Simulation summary

Within HSE12s, a neutral H interstitial defect (H_i) in Nb2Pt9Au in No. 123 (periodic cell with 24 atoms) is found to have a density of states within about 0.4 eV of the Fermi energy of 0.239 states/eV per atom.

Within v2-sregTM, Cl substituting for N (site 5 of 7) in Hf3Zr3NbN7 in Cm (1 in 21) is found to have a density of states within about 0.4 eV of the Fermi energy of 0.350 states/eV per atom.

Within DFT (PBEsol), Pt substituting for Ge in Heusler FeCo2Ge in Fm-3m (25% Pt) is found to have a density of states within about 0.4 eV of the Fermi energy of 0.761 states/eV per atom, a spin polarization near E_F of -39.70 %, a total magnetization of the cell of 21 μ_B and a maximum local spin moment of 2.833 μ_B.

Within DFT (PBEsol), the neutral Ag vacancy (VAg) (13-fold site) in Mg5Ag5Zn2 in No. 12 (periodic cell with 36 atoms) is found to have a density of states within about 0.4 eV of the Fermi energy of 0.303 states/eV per atom.

Co4Al2SiGe3 in No. 8 was studied in r2SCAN meta-GGA, where its density of states within about 0.4 eV of the Fermi energy equals 0.371 states/eV per atom and its enthalpy of mixing ΔH_mix from the P-3m1 end members Co2AlSi2 and Co2AlGe2 equals 8.308 meV/atom.

Within r2SCAN+rVV10, Cu substituting for Ru in Ru3Rh in P63/mmc (1 in 18) is found to have a density of states within about 0.4 eV of the Fermi energy of 0.893 states/eV per atom.

Within DFT (PBEsol), the neutral Si vacancy (VSi) (next to 6 Cu, 2 Hf and 1 Ti) in Hf2TiCu4Si4 in No. 12 (periodic cell with 33 atoms) is found to have a density of states within about 0.4 eV of the Fermi energy of 0.476 states/eV per atom.

Within HSE06 hybrid DFT, Ti3TaGa2C2 in P3m1 is found to have a density of states within about 0.4 eV of the Fermi energy of 0.257 states/eV per atom.